First-principles data

formula & space group & system & theory & remark & result \\
\hline
alpha-quartz SiO2 & P3221 & Ag on Si's site, in its lowest form at each charge & r²SCAN & depends on the cell's size; not checked against measurements & lowest principal elastic dipole moment at charge -1 and E$_F$ = E$_v$ (positive sign: defect expands the lattice) 2.8 eV; second-largest principal value of the elastic dipole tensor P$_{ij}$ at q = -1 with the Fermi level at the valence band edge (positive sign for expansion) 3.1 eV; largest elastic dipole eigenvalue at charge -1, Fermi energy at the valence-band maximum (positive if the lattice expands) 14.5 eV \\
bare W(110) & - & ordered monolayer of the phosphonic acid C11H25O3P (R-PO(OH)2 → RPO3H* + ½ H2, R = undecyl), 4.04 molecules per nm², 2 per cell & r2SCAN+rVV10 on rev-vdW-DF2 geometries & this kind of calculation missed its lab check; such changes were mostly too negative & work function shift relative to the uncoated surface -2.92 eV \\